We ran DFT (r2SCAN) on an O atom (bonded to 3 Ga; 3.87 Å from the defect) (the lower in coupling of 2 such) at an O vacancy holding two H (charge +2; as one H on metal and a hydroxyl; the missing O was bonded to 3 Ga; nearest metals Ga at 1.8 Å, Ga at 1.9 Å, Ga at 2.2 Å, Ga at 3.4 Å and Ga at 3.7 Å) in amorphous Ga-Zn oxide (Ga:Zn = 5:1) (remark: such values missed their lab check; a learned potential made the glass) and found that its oxygen-17 quadrupolar coupling C_Q is 5.36 MHz and its quadrupole asymmetry parameter η is 0.38.
When an O atom (bonded to 3 In; 3.01 Å from the defect) at an O vacancy (charge 0; the missing O was bonded to 2 In and 1 Ga; nearest metals In at 1.5 Å, Ga at 1.9 Å, Zn at 3.0 Å, In at 3.1 Å and Ga at 3.4 Å) in low-density a-InGaZnO4 model with ρ = 4.75 g·cm⁻³ is calculated with LAK on r2SCAN geometries (remark: such values missed their lab check; a learned potential made the glass; includes a lasting rearrangement of the glass), the oxygen-17 quadrupolar coupling C_Q is 3.94 MHz.
We ran HSE06 on r2SCAN geometries on an O atom (of a hydroxyl; neighbours Zn at 2.01 Å (which has 4 O), Zn at 2.09 Å (4 O), Zn at 2.18 Å (4 O); H at 0.969 Å; 0.97 Å from the defect) at interstitial H (charge +1; as a hydroxyl; nearest metals Zn at 2.6 Å, Zn at 2.7 Å, Zn at 2.8 Å, Zn at 3.0 Å and Zn at 3.0 Å) in amorphous gallium-zinc oxide (1:5 Ga:Zn) (remark: such values missed their lab check; a learned potential made the glass; includes a lasting rearrangement of the glass) and found that its oxygen-17 quadrupolar coupling C_Q is -6.49 MHz and its quadrupole asymmetry parameter η is 0.30.
We ran DFT (r2SCAN) on an O atom (bonded to 2 In and 1 Zn; 2.49 Å from the defect) at an O vacancy holding one H (charge +1; as H on metal; the missing O was bonded to 3 In; nearest metals In at 2.1 Å, In at 2.3 Å, In at 2.6 Å, In at 2.9 Å and In at 3.3 Å) in amorphous InGaZnO_x (In/Ga/Zn molar ratio 5/1/6) (remark: such values missed their lab check; a learned potential made the glass) and found that its oxygen-17 quadrupolar coupling C_Q is -4.95 MHz and its quadrupole asymmetry parameter η is 0.83.
We ran DFT (r2SCAN) on an O atom (neighbours Ga at 1.84 Å (which has 4 O), Ga at 1.88 Å (5 O), Ga at 1.95 Å (3 O); 3.14 Å from the defect) at an O vacancy holding one H (charge -1; as H on metal; the missing O was bonded to 3 Ga; nearest metals Ga at 1.6 Å, Ga at 1.6 Å, Ga at 2.1 Å, Ga at 3.3 Å and Ga at 3.4 Å) in non-crystalline Ga2O3 (remark: such values missed their lab check; a learned potential made the glass; metals trap two of the electrons, and in HSE06 such forms are almost never as stable as charge +1) and found that its oxygen-17 quadrupolar coupling C_Q is 5.66 MHz and its quadrupole asymmetry parameter η is 0.53.
We ran DFT (r2SCAN) on an O atom (bonded to 1 In and 2 Ga; 3.63 Å from the defect) (the lower in coupling of 2 such) at an O vacancy holding two H (charge 0; as two H on metals; the missing O was bonded to 1 Ga and 3 Zn; nearest metals Zn at 1.7 Å, Zn at 1.9 Å, Zn at 1.9 Å, Ga at 2.4 Å and In at 3.5 Å) in amorphous InGaZnO_x (In/Ga/Zn molar ratio 1/2/1) (remark: such values missed their lab check; a learned potential made the glass; includes a lasting rearrangement of the glass) and found that its oxygen-17 quadrupolar coupling C_Q is 5.98 MHz and its quadrupole asymmetry parameter η is 0.22.
We ran r2SCAN with semicore states on an O atom (bonded to 3 In at 2.03 to 2.10 Å) in amorphous InGaZnO_x (In/Ga/Zn molar ratio 3/1/2) (melt-quench model no. 5, without defects) (remark: such values missed their lab check; a learned potential made the glass) and found that its oxygen-17 quadrupolar coupling C_Q is 5.49 MHz.
When an O atom (bonded to 1 In, 1 Ga and 1 Zn; 1.76 Å from the defect) at interstitial H (charge -1; as a hydroxyl; nearest metals In at 2.5 Å, In at 2.7 Å, Zn at 2.8 Å, Zn at 2.8 Å and In at 2.9 Å) in amorphous InGaZnO_x (In/Ga/Zn molar ratio 2/1/1) is calculated with HSE06 on r2SCAN geometries (remark: such values missed their lab check; a learned potential made the glass; the structure isn't a minimum in HSE06; metals trap two of the electrons, and in HSE06 such forms are almost never as stable as charge +1; includes a lasting rearrangement of the glass; the sign means little, as η is near 1), the oxygen-17 quadrupolar coupling C_Q is 4.61 MHz.
We ran r2SCAN with semicore states on an O atom (bonded to 3 In and 1 Ga at 1.93 to 2.29 Å) in amorphous In-Ga-Zn oxide (In:Ga:Zn = 2:2:1) (defect-free, quenched sample 1) (remark: such values missed their lab check; a learned potential made the glass) and found that its oxygen-17 quadrupolar coupling C_Q is 3.03 MHz.
We ran DFT (r2SCAN) on an O atom (bonded to 3 In and 1 Ga; 3.85 Å from the defect) at an O vacancy holding two H (charge +2; as one H on metal and a hydroxyl; the missing O was bonded to 4 In; nearest metals In at 2.1 Å, In at 2.2 Å, In at 2.3 Å, In at 2.6 Å and In at 3.6 Å) in amorphous In-Ga oxide (In:Ga = 2:1) (remark: such values missed their lab check; a learned potential made the glass) and found that its oxygen-17 quadrupolar coupling C_Q is -1.85 MHz and its quadrupole asymmetry parameter η is 0.73.
We ran LAK on r2SCAN geometries on an O atom (bonded to 1 In and 3 Zn at 1.94 to 2.23 Å) in amorphous InGaZnO_x (In/Ga/Zn molar ratio 5/1/3) (melt-quench model no. 2, without defects) (remark: such values missed their lab check; a learned potential made the glass) and found that its oxygen-17 quadrupolar coupling C_Q is 3.31 MHz.
When an O atom (bonded to 1 In, 1 Ga and 2 Zn; 2.99 Å from the defect) at interstitial H (charge +1; as a hydroxyl; nearest metals Zn at 2.5 Å, Zn at 2.5 Å, In at 2.5 Å, Ga at 2.8 Å and Ga at 2.8 Å) in amorphous InGaZnO_x (In/Ga/Zn molar ratio 4/2/3) is calculated with LAK on r2SCAN geometries (remark: such values missed their lab check; a learned potential made the glass), the oxygen-17 quadrupolar coupling C_Q is -0.24 MHz.
When an O atom (bonded to 1 In, 1 Ga and 2 Zn; 3.95 Å from the defect) at interstitial H (charge +1; as a hydroxyl; nearest metals Zn at 2.5 Å, Zn at 2.5 Å, In at 2.7 Å, Zn at 2.7 Å and In at 3.0 Å) in amorphous InGaZnO_x (In/Ga/Zn molar ratio 2/1/3) is calculated with LAK on r2SCAN geometries (remark: such values missed their lab check; a learned potential made the glass), the oxygen-17 quadrupolar coupling C_Q is -2.30 MHz.